Simulation summary

r2SCAN predicts that BaGeTeO6 (P312) has a theoretical density of 5.45 g/cc, an energy relative to competing phases of -58 meV atom⁻¹ and an atomization energy per atom of 4.75 eV per atom.
r2SCAN gives Ni<sub>2</sub>SrSi<sub>2</sub>N (I4/mmm) a theoretical density of 5.27 g/cc, an energy relative to competing phases of 25 meV atom⁻¹, an atomization energy per atom of 5.03 eV per atom and a N(E<sub>F</sub>) of 0.32 per eV per atom.
r2SCAN predicts that ZrGa4C4 (P-3m1) has a theoretical density of 6.22 g/cc, an energy relative to competing phases of 348 meV atom⁻¹, an atomization energy per atom of 5.16 eV per atom and a N(E<sub>F</sub>) of 0.11 per eV per atom.
r2SCAN gives BaCaGa4O8 (Imm2) a theoretical density of 4.96 g/cc, an energy relative to competing phases of -8 meV atom⁻¹ and an atomization energy per atom of 5.16 eV per atom.
r2SCAN gives Mg<sub>2</sub>B (P-3m1) a theoretical density of 2.09 g/cc, an energy relative to competing phases of 21 meV atom⁻¹, an atomization energy per atom of 3.27 eV per atom and a N(E<sub>F</sub>) of 0.26 per eV per atom.
r2SCAN+U gives V<sub>3</sub>Cd<sub>2</sub>BaKO<sub>11</sub> (P2<sub>1</sub>/c) a theoretical density of 4.37 g/cc and an energy relative to competing phases of -8 meV atom⁻¹.
r2SCAN gives Pd2Zn (Pnma) a theoretical density of 10.73 g/cc, an energy relative to competing phases of -22 meV atom⁻¹, an atomization energy per atom of 3.69 eV per atom and a N(E<sub>F</sub>) of 0.23 per eV per atom.
r2SCAN predicts that pyrochlore Ru<sub>2</sub>Gd<sub>2</sub>O<sub>7</sub> has a theoretical density of 7.79 g/cc, an energy relative to competing phases of -16 meV atom⁻¹ and an atomization energy per atom of 6.07 eV per atom.
r2SCAN gives Bi<sub>2</sub>Tl<sub>3</sub>Rb<sub>3</sub> (Cmcm) a theoretical density of 6.47 g/cc, an energy relative to competing phases of 6 meV atom⁻¹, an atomization energy per atom of 1.97 eV per atom and a N(E<sub>F</sub>) of 0.20 per eV per atom.
r2SCAN predicts that GaCr4Se8 (F-43m) has a theoretical density of 5.35 g/cc, an energy relative to competing phases of 4 meV atom⁻¹, an atomization energy per atom of 3.63 eV per atom and a N(E<sub>F</sub>) of 0.64 per eV per atom.
r2SCAN+U gives FeCuPr<sub>2</sub>O<sub>6</sub> (P2<sub>1</sub>/c) a theoretical density of 7.05 g/cc and an energy relative to competing phases of -3 meV atom⁻¹.
r2SCAN gives Bi<sub>3</sub>Gd<sub>2</sub>Ca<sub>3</sub> (P6<sub>3</sub>/mcm) a theoretical density of 6.95 g/cc, an energy relative to competing phases of 53 meV atom⁻¹, an atomization energy per atom of 3.57 eV per atom and a N(E<sub>F</sub>) of 0.42 per eV per atom.
r2SCAN predicts that Ba3Cu4As4 (C2/m) has a theoretical density of 6.04 g/cc, an energy relative to competing phases of 60 meV atom⁻¹, an atomization energy per atom of 3.73 eV per atom and a N(E<sub>F</sub>) of 0.20 per eV per atom.
r2SCAN predicts that monoclinic Nb<sub>2</sub>SrO<sub>6</sub> has a theoretical density of 5.14 g/cc, an energy relative to competing phases of -32 meV atom⁻¹ and an atomization energy per atom of 6.65 eV per atom. As measured, it has a density of 5.11 g/cm³ (monoclinic, 298 K).
r2SCAN+rVV10 gives TaCu<sub>2</sub>RbTe<sub>4</sub> (Ama2) a theoretical density of 6.08 g/cc, an energy relative to competing phases of -5 meV atom⁻¹ and an atomization energy per atom of 3.96 eV per atom.
r2SCAN predicts that Au<sub>3</sub>K<sub>2</sub> (Immm) has a theoretical density of 8.24 g/cc, an energy relative to competing phases of -32 meV atom⁻¹, an atomization energy per atom of 2.76 eV per atom and a N(E<sub>F</sub>) of 0.20 per eV per atom.
r2SCAN+rVV10 predicts that MgSnAs2 (P-4m2) has a theoretical density of 4.46 g/cc, an energy relative to competing phases of 20 meV atom⁻¹ and an atomization energy per atom of 3.23 eV per atom.
r2SCAN predicts that Al<sub>6</sub>Fe<sub>5</sub> (I4/mmm) has a theoretical density of 5.40 g/cc, an energy relative to competing phases of 53 meV atom⁻¹, an atomization energy per atom of 4.28 eV per atom and a N(E<sub>F</sub>) of 0.36 per eV per atom.
r2SCAN+rVV10 gives Sn<sub>4</sub>GeTe<sub>4</sub>Se (R3m) a theoretical density of 6.29 g/cc, an energy relative to competing phases of 28 meV atom⁻¹ and an atomization energy per atom of 3.32 eV per atom.
r2SCAN+rVV10 gives Ge3TeSe2 (P-3m1) a theoretical density of 5.44 g/cc, an energy relative to competing phases of 20 meV atom⁻¹, an atomization energy per atom of 3.50 eV per atom and a N(E<sub>F</sub>) of 0.08 per eV per atom.
r2SCAN+rVV10 predicts that CdMg<sub>2</sub>Se<sub>3</sub> (Cmc2<sub>1</sub>) has a theoretical density of 4.12 g/cc, an energy relative to competing phases of 11 meV atom⁻¹ and an atomization energy per atom of 3.38 eV per atom.
r2SCAN predicts that CaTe<sub>3</sub>O<sub>8</sub> (C2/c) has a theoretical density of 5.65 g/cc, an energy relative to competing phases of -29 meV atom⁻¹ and an atomization energy per atom of 4.17 eV per atom. Experiment gives it a density of 5.699 g/cm³ (carlfriesite, calculated from cell, X-ray).
r2SCAN gives Pr<sub>3</sub>Ca<sub>3</sub>Si<sub>4</sub> (Amm2) a theoretical density of 4.09 g/cc, an energy relative to competing phases of 24 meV atom⁻¹ and a N(E<sub>F</sub>) of 0.45 per eV per atom.
r2SCAN gives Be2Si2AsP3 (C2) a theoretical density of 2.92 g/cc, an energy relative to competing phases of 4 meV atom⁻¹ and an atomization energy per atom of 4.15 eV per atom.
vdW-DF-cx predicts that Y4N3 (R-3m) has a theoretical density of 5.56 g/cc, an energy relative to competing phases of 5 meV atom⁻¹ and a N(E<sub>F</sub>) of 0.20 per eV per atom.
r2SCAN+U gives olivine Mn<sub>2</sub>GeO<sub>4</sub> a theoretical density of 4.78 g/cc and an energy relative to competing phases of -23 meV atom⁻¹. Experimentally, it has a density of 4.79 g/cm³ (α, olivine type, X-ray density).
r2SCAN gives ZrHf<sub>3</sub>O (Cm) a theoretical density of 11.49 g/cc, an energy relative to competing phases of 59 meV atom⁻¹, an atomization energy per atom of 6.67 eV per atom and a N(E<sub>F</sub>) of 0.53 per eV per atom.
r2SCAN gives ZnPt<sub>4</sub>Sc<sub>3</sub> (P4/mmm) a theoretical density of 12.14 g/cc, an energy relative to competing phases of 27 meV atom⁻¹, an atomization energy per atom of 5.69 eV per atom and a N(E<sub>F</sub>) of 0.40 per eV per atom.
r2SCAN+rVV10 gives PbTl<sub>4</sub>Se<sub>3</sub> (I4/mcm) a theoretical density of 9.27 g/cc, an energy relative to competing phases of 8 meV atom⁻¹ and an atomization energy per atom of 3.06 eV per atom. Measurements on PbTl4Se3 (tetragonal, P4/ncc) find a density of 9.067 g/cm³ (calculated from lattice parameters, X-ray).
r2SCAN predicts that Bi6FeNb3O18 (P1) has a theoretical density of 8.13 g/cc, an energy relative to competing phases of 1 meV atom⁻¹ and an atomization energy per atom of 5.15 eV per atom.
r2SCAN predicts that Al<sub>4</sub>Mo (Cm) has a theoretical density of 4.28 g/cc, an energy relative to competing phases of 44 meV atom⁻¹, an atomization energy per atom of 4.26 eV per atom and a N(E<sub>F</sub>) of 0.37 per eV per atom. When it is measured, the density is 4.287 g/cm³ (X-ray).
r2SCAN predicts that Hf<sub>3</sub>CaN<sub>4</sub> (R-3m) has a theoretical density of 10.72 g/cc, an atomization energy per atom of 6.90 eV per atom and a N(E<sub>F</sub>) of 0.19 per eV per atom.